DFT results

| Compound | Space group | Case | Functional | Remark | Result |
|---|---|---|---|---|---|
| TaMoVCrC2 | P4mm | +1% uniaxial strain along [110] | r²SCAN | - | D(E) averaged from about 0.2 eV below to about 0.2 eV above E$_F$ 0.499 states/eV per atom; total energy per atom referenced to zero strain 1.937 meV per atom; uniaxial stress σ (positive in tension) 5.479 GPa |
| VFeCoGa | F-43m | +0.8% biaxial strain in the (001) plane | LDA | - | D(E) averaged from about 0.2 eV below to about 0.2 eV above E$_F$ 1.020 states/eV per atom; mean magnitude of the group velocity on the Fermi surface 1.390 10⁵ m/s; spin polarisation of the electronic states near the Fermi level 53.88 %; highest spin magnetic moment among all atomic sites 0.471 Bohr magnetons |
| rhombohedral KSnP | R3m, No. 160 | - | HLE17 | - | m$_h$* (harmonic average over directions) 0.635 m_0 |
| CaCdAl8O14 | C2 | - | PBEsol | without LO-TO splitting | top zone-centre optical mode 907 cm⁻¹ |